Formula & Space group & Theory & Theoretical band gap [eV] \\
\hline
C₁₆H₃₆Ag₂N₄O₅ & C2, monoclinic & HSE06 hybrid DFT & 5.38 \\
La₃GdO₄Cl₄ & Pmm2, orthorhombic & HSE06 hybrid DFT & 5.75 \\